DFT results

With r2SCAN, we obtain for Si self-diffusion along the Σ5 (310)[001] symmetric tilt grain boundary in diamond-cubic Si (net charge 0 e) (remark: not checked against measurements; not relaxed in its magnetic state; a lower path may exist) a migration barrier of the Si vacancy (along [001]) of 1.67 eV.